Simulation summary

At the r²SCAN level, rhombohedral Ca2YSbO6 (R-3) shows a quadrupole coupling size (O) of 4.29 MHz and a highest NQR line (O) of 1.27 MHz.